Calculated properties

When the reaction Ge-H* + Ru(EtCp)2 → Ge-Ru(EtCp)* + EtCpH (Ru(EtCp)2 = bis(ethylcyclopentadienyl)ruthenium) at a full inhibitor layer of (dimethylamino)trimethylsilane (bound by SiMe3(NMe2) + H* → SiC3H9* + C2H7N; 3.3 per nm²), less one molecule per cell, on Si<sub>0.5</sub>Ge<sub>0.5</sub>(100) with Si–Ge dimers each carrying OH on the Si and H on the Ge, the OH alternating sides along the row (at a gas pressure of 10 Pa, in a 1.22 nm² simulation cell) is calculated with transition-state theory on HSE06-D3(BJ)//r2SCAN+rVV10 (remark: not checked against measurements; a higher saddle may lie on the way; from a constrained structure, not a true saddle; one random arrangement of the alloy; with estimated vibrations), the log10 of the rate constant of the reaction from the adsorbed state in s⁻¹ (250 °C) is -22.9. We ran transition-state theory on rev-vdW-DF2//r2SCAN+rVV10 on the reaction O-H* + Y(MeCp)3 → O-Y(MeCp)2* + MeCpH (Y(MeCp)3 = tris(methylcyclopentadienyl)yttrium) at a full inhibitor layer of butanethiol (bound by BuSH + OH* → C4H9S* + H2O; 3.3 per nm²), less one molecule per cell, on amorphous HfO<sub>2</sub> surface with an OH density of 6.7 nm⁻² (at a gas pressure of 10 Pa, in a 1.19 nm² simulation cell) (remark: not checked against measurements; an unconfirmed saddle; one patch of a glass that a learned potential made; the separated products may be too high; with estimated vibrations) and found that its log10 of the net rate per site in s⁻¹, ignoring competing reactions (150 °C) is 2.6, its log10 of the net rate per site in s⁻¹, ignoring competing reactions (250 °C) is 1.6 and its log10 of the net rate per site in s⁻¹, ignoring competing reactions (350 °C) is 0.9.